At the PBEsol+D3(BJ) level, the (001) surface of BiBO3 (P21/c) (7.9 Å film) shows an E_vac − E_CBM of 2.47 eV.
According to DFT-r2SCAN, a neutral missing Si atom (site 2 of 5) in Sn₃Si₅C₃Ge₅ (Pm) (calculated in a cell of 32 atoms) has a density of states within about 0.4 eV of the Fermi energy of 0.152 states/eV per atom.
According to DFT-HSE06, Sc₃Se(110) (I-4) (slab thickness = 7.8 Å) has a theoretical band-gap energy of 0.00 eV.
At the DFT-PBEsol level, YSc₄Pd₅ (P4/mmm) shows a theoretical band-gap energy of 0.00 eV.
According to r2SCAN+SOC, a neutral missing Ag atom (site 4 of 7) in AuAg₁₂Sn₃ (Amm2) (32-atom host supercell, chemical potentials taken from the elemental phases) (remark: doubtful: it includes the strain energy of another functional's geometry) has an energy of formation of 0.46 eV.
At the rev-vdW-DF2 level, SrPb₂F₆ (Immm) (remark: doubtful) shows a harmonic mean of the directional hole effective masses of 3.236 m_e.
At the DFT-PBEsol level, Hf on the Nb site (next to 1 C and 5 N) in ZrNbCN (P4mm) (25% Hf-doped) shows a density of states within about 0.4 eV of the Fermi energy of 0.327 states/eV per atom.
At the DFT-PBEsol level, InGaAl₁₀N₁₀As₂ (P1) shows a formation enthalpy of -0.95 eV per atom.
According to HSE12s, Cl substituting for F (next to 6 K) in FrK2F3 (P-3m1) (8.33% Cl) has a theoretical largest gap near EF of 6.752 eV and a theoretical HOMO-LUMO energy gap ΔEHL of 6.752 eV.
At the DFT-r2SCAN level, TiMo₃ (Immm) shows an average volume per atom of 15.6 Å3/atom.
According to DFT-r2SCAN, the (100) surface of In4AlAs5 (I-4) (4.7 Å film) has a surface energy γ of 1.03 J/m^2.
At the DFT-r2SCAN level, a neutral missing Cd atom (site 2 of 3) in Cd₃Ga₂GeO₈ (Cm) (calculated in a cell of 28 atoms) shows a theoretical largest gap near EF of 0.990 eV and a theoretical HOMO-LUMO energy gap ΔEHL of 0.088 eV.
According to optB88-vdW, B19 MoRh(001) (slab thickness = 9.6 Å) has a density of states within about 0.2 eV of the Fermi energy of 1.057 states/eV per atom.
At the HSE12s level, a neutral missing Sr atom in Sr₂Au₇Zn (P-4m2) (calculated in a cell of 30 atoms) shows a density of states within about 0.4 eV of the Fermi energy of 0.318 states/eV per atom.
At the DFT-r2SCAN level, Co on the Cu site in La₂AuCu₂ (P4/mbm) (1 out of 12) shows a substitutional energy of 0.34 eV.
According to DD-r2SCANH, neutral antisite Se on the S sublattice in Rb₄SSe (R-3m) (calculated in a cell of 24 atoms) has a theoretical largest gap near EF of 4.050 eV and a theoretical HOMO-LUMO energy gap ΔEHL of 4.050 eV.
According to DFT-PBEsol, Ge on the Pd site in B2 PdAl (1 out of 16) (remark: doubtful) has a substitutional energy of 2.32 eV.
According to SevenNet-0 (machine-learned potential), F on the O site (site 1 of 3) in SrCaAl₄O₈ (Imm2) (1 out of 24) has a substitutional energy of 0.63 eV.
At the mBEEF level, a neutral missing Al atom (site 1 of 2) in YInAl₂N₄ (I-4) (40-atom host supercell, chemical potentials taken from the elemental phases) (remark: doubtful: it includes the strain energy of another functional's geometry) shows an energy of formation of 8.83 eV.
At the r2SCAN+rVV10 level, an atomically thin sheet of In₄Se₃S (P2/m) (2-layer) shows an E_vac − E_CBM of 4.43 eV.
At the DFT-PBEsol level, a substitutional Pb impurity (8-fold site) in In (indium) (P6₃/m) (1 out of 24) shows a substitutional energy of 0.07 eV.
According to PBEsol+DMFT, a neutral missing Te atom (next to 1 Cr and 2 Ti) in Ti₃CrTe₈ (R-3m) (calculated in a cell of 24 atoms) has a highest long-lived on-site d-electron moment in the paramagnetic (PM) phase of 3.951 Bohr magnetons and a largest instantaneous d-shell magnetic moment of 4.087 Bohr magnetons.
According to MS0, Rh substituting for Hf in monoclinic HfO2 (P21/c) (1 in 8) has a net spin magnetisation per cell of 1 Bohr magnetons and a maximum site-projected spin moment of 0.642 Bohr magnetons.
At the DFT-PBEsol level, Cd₂ZrScBi₂ (P-4m2) shows a density of states within about 0.4 eV of the Fermi energy of 0.639 states/eV per atom and a ΔE_mix vs. P4/nmm CdScBi and P4/nmm CdZrBi of 26.54 meV/atom.
According to DFT-PBEsol, Ge₈Sn₄SeSTe₁₀ (Cm) has a formation enthalpy of -0.18 eV per atom.
At the HSE12 level, Ta on the Zr site in 1T-zirconium ditelluride (P-3m1) (1 out of 9) shows a density of states within about 0.4 eV of the Fermi energy of 0.198 states/eV per atom.
According to HSE06+D3(BJ), a neutral missing S atom (site 4 of 5) in Ti₂Mo₂S₅Se₃ (P3m1) (36-atom host supercell, chemical potentials taken from the elemental phases) (remark: doubtful: it includes the strain energy of another functional's geometry) has an energy of formation of 4.11 eV.
According to PET-OMat-S (machine-learned potential), Ag on the Pt site in B20 PtAl (1 out of 16) has a substitutional energy of 1.68 eV.
According to PET-OMAD-S (machine-learned potential), LaYAgCu (F-43m) has a GH of 18.06 GPa, an aggregate Young's modulus Y (VRH) of 49.50 GPa, a C11 of 81.75 GPa, a C12 of 54.62 GPa, a C44 of 21.87 GPa and a ν_VRH of 0.370.
At the DFT-r2SCAN level, LiTlZnSe₂(010) (C2/m) (slab thickness = 4.1 Å) shows an IP of 5.28 eV.
According to DFT-HSE06, SnHgS₂(10-10) (P-3m1) (slab thickness = 12.6 Å) has a theoretical band-gap energy of 0.55 eV.
At the DFT-r2SCAN level, HfPdZn₂(110) (F-43m) (slab thickness = 6.7 Å) shows an E_vac − EF of 4.15 eV.